Task: estimate the r²SCAN+rVV10 result for Sr3MgO (Pm-3m).
Answer: minimum ħω_p over polarizations 3.08 eV, ratio of the two largest principal plasma energies (smaller/larger) 1, solar absorptivity of a planar surface 53 %, luminous transmittance in daylight (10 nm film) 48 %, negative of the ratio of the real to the imaginary part of the permittivity at 633 nm 0.00 and reflectance at 633 nm 37 %

Q: What does r2SCAN give for Cu4Cd2Zn (R-3)?
A: The fully quasi-harmonic mean linear thermal expansivity at T = 300 K computed with r2SCAN is 23.4 ×10⁻⁶ K⁻¹ and the absolute ratio of negative- to positive-Grüneisen mode contributions to thermal expansion at 300 K, calculated with r²SCAN is 0.00 %.

Task: estimate the r2SCAN result for the (011) face of Ba2PbSbO6 (C2/m).
Answer: surface energy σ 0.50 J m⁻²

Task: estimate the PBEsol result for MgMo2C3 (P63/mmc).
Answer: atomic volume 10.4 Å^3/atom